Calculated properties

WCr2BiO8 in Cmmm, #65 by r²SCAN+U -> single-crystal elastic constant C44 106 GPa, single-crystal elastic constant C55 88.6 GPa, single-crystal elastic constant C66 40.5 GPa
C10H12F6FeN4O6S2 in P-1 by r²SCAN+rVV10 -> single-crystal elastic constant C44 6.6 GPa, single-crystal elastic constant C55 9.2 GPa, single-crystal elastic constant C66 6.6 GPa, single-crystal elastic constant C14 -0.3 GPa, single-crystal elastic constant C15 -1.4 GPa, single-crystal elastic constant C16 -2.1 GPa
Ag2SrSiSeS3 in P1, #1 by DFT-r2SCAN -> single-crystal elastic constant C44 17.0 GPa, single-crystal elastic constant C55 14.3 GPa, single-crystal elastic constant C66 22.6 GPa, single-crystal elastic constant C14 -0.1 GPa, single-crystal elastic constant C15 -1.6 GPa, single-crystal elastic constant C16 8.1 GPa
Ga5Pd5Y2 in Pmmm, #47 by DFT-r2SCAN -> single-crystal elastic constant C11 232 GPa, single-crystal elastic constant C12 90.4 GPa, single-crystal elastic constant C13 97.7 GPa, single-crystal elastic constant C22 183 GPa, single-crystal elastic constant C23 82.8 GPa, single-crystal elastic constant C33 179 GPa
Hf3CBi2 in Immm, #71 by r²SCAN+rVV10 -> single-crystal elastic constant C11 204 GPa, single-crystal elastic constant C12 61.0 GPa, single-crystal elastic constant C13 14.5 GPa, single-crystal elastic constant C22 233 GPa, single-crystal elastic constant C23 23.0 GPa, single-crystal elastic constant C33 49.5 GPa
Cu2Y8S in C2/m, #12 by DFT-r2SCAN -> single-crystal elastic constant C46 -4.5 GPa
In3AgRh2Y3 in P-62m, #189 by DFT-r2SCAN -> single-crystal elastic constant C11 131 GPa, single-crystal elastic constant C12 76.4 GPa, single-crystal elastic constant C13 82.3 GPa, single-crystal elastic constant C33 112 GPa, single-crystal elastic constant C44 52.2 GPa
Al4PdIrCa2 in Amm2, #38 by DFT-r2SCAN -> single-crystal elastic constant C11 121 GPa, single-crystal elastic constant C12 64.9 GPa, single-crystal elastic constant C13 28.3 GPa, single-crystal elastic constant C22 154 GPa, single-crystal elastic constant C23 26.3 GPa, single-crystal elastic constant C33 76.6 GPa